First-principles data

Formula; System; Theory; Remark; Result
(101)-oriented alpha-cristobalite SiO2 with a silanol number of 4.9 OH/nm2 (all single silanols); "reaction O-Zr(C5H5)(NMe2)2* + H2 → O-ZrH(C5H5)(NMe2)* + HNMe2 (co-reactant's ligand exchange; following O-H* + ZrCp(NMe2)3 → O-Zr(C5H5)(NMe2)2* + HNMe2; the grafted Zr is bonded to one O of the surface), 1.63 nm² cell"; HSE06-D3(BJ)//r2SCAN+rVV10; "r2SCAN+rVV10 missed its lab check on barriers; includes a rearrangement after desorption"; overall barrier (largest rise from any state to a later one, desorption included) 1.01 eV
hydroxylated α-Al2O3(0001), with 15.3 bridging OH per nm²; "reaction O-H* + O-Ta(NtBu)(NEt2)2* → (O)2Ta(NtBu)(NEt2)* + HNEt2 (later ligand exchange; following O-H* + Ta(NtBu)(NEt2)3 → O-Ta(NtBu)(NEt2)2* + HNEt2; the grafted Ta is bonded to one O and two OH of the surface), 1.37 nm² cell"; r2SCAN+rVV10; "this method missed its lab check on barriers; the path ends above the lowest product, and the step's own rise may be far lower"; overall barrier (largest rise from any state to a later one, desorption included) 1.96 eV
oxygen ingress at the (100) face of iridium; 1.7 O atoms/nm², from its most stable site on the surface to that up to 2.15 Å deep; BEEF-vdW on rescaled rev-vdW-DF2 geometries; "the same calculation in rev-vdW-DF2 missed its lab check; the real surface reconstructs, unlike this one"; overall barrier (without zero-point energy) 3.27 eV